Within HSE06, orthorhombic Mg2OS in Pmmn, No. 59 is found to have an a-axis lattice thermal conductivity at 300 K (BTE, HSE06) of 7.52 W/m·K, a κ_lat along the b axis at 300 K from the phonon Boltzmann equation in HSE06 of 11.13 W/m·K, a κL along c at 300 K (HSE06, phonon BTE) of 5.87 W/m·K, a thermal-conductivity-weighted median phonon mean free path at 300 K from HSE06 BTE calculations of 10.1 nm, an isotropic average of κl at 300 K in the absence of isotopic disorder (HSE06 Boltzmann transport calculation) of 8.39 W/m·K and a four-phonon scattering fraction for heat-carrying phonons at 300 K (BTE, HSE06) of 13.6 %.
Within Boltzmann equation in PET-MAD, on a structure that the potential relaxed and DFT didn't, Cs3NaHf2O6 in Ama2 (temperature: 300) is found to have an isotropic average of the lattice thermal conductivity κl at 300 K from MLP-based BTE calculations of 0.87 W/m·K, a maximum directional lattice thermal conductivity κ_lat at T = 300 K (BTE with MLIP force constants) of 1.29 W/m·K, a lowest directional lattice thermal conductivity at 300 K from the Boltzmann transport equation with a machine-learning interatomic potential of 0.54 W/m·K, a κph anisotropy ratio (max/min, 300 K, MLFF + BTE) of 2.38, a direction-averaged LTC in the isotopically pure limit at 300 K (MLP-based phonon BTE) of 0.87 W/m·K and a mean relative phonon linewidth at 300 K (BTE, machine-learning potential) of 4.50 %.
monoclinic Cs10Hf5O2F30 in C2/m, No. 12 was studied in r2SCAN+rVV10, where its heat of formation equals -3.5 eV/atom.
tetragonal Nb2Ge in I4/mcm, No. 140 was studied in r²SCAN, where its K0 equals 189 GPa.
Within r²SCAN, hexagonal Zr4P3Te in P-6m2, No. 187 is found to have a total magnetic moment per atom of 0.0 μB/atom.
Within r²SCAN, Sr2Bi2O5 in Pnma (temperature: 300) is found to have a c-axis lattice thermal conductivity at 300 K from the Boltzmann transport equation with r2SCAN of 3.25 W/m·K.
Within r2SCAN+rVV10, tetragonal trifluorosulfonium tetrafluoroborate(211) surface in I-42m, No. 121 is found to have a surface energy of 0.1 J m-2.
Within r²SCAN, trigonal Ba2HgF6(10-11) surface in P-3m1, No. 164 (remark: perhaps lowered by a distortion) is found to have a surface energy of 0.3 J m-2.
Within r2SCAN+rVV10, Hg3Cd5As4Br4 in Pmm2 is found to have an averaged effective mass of the heavier carrier type (electron or hole) of 0.55 m0.
orthorhombic Cr6AlSi2B6 in Cmmm, No. 65 was studied in r²SCAN, where its shear elastic modulus equals 175 GPa and its modulus of elasticity equals 426 GPa.
The (001) surface of LiAl2PS2 in I-4m2 was studied in r²SCAN (remark: may be polar), where its surface energy equals 1.4 J m-2.
Within an optimally tuned hybrid (PBE-based, with a spin-orbit correction), LuCuZn2Te4 in R3m is found to have an offset of the lowest direct gap above the band gap, calculated with the optimally tuned hybrid of 0.41 eV.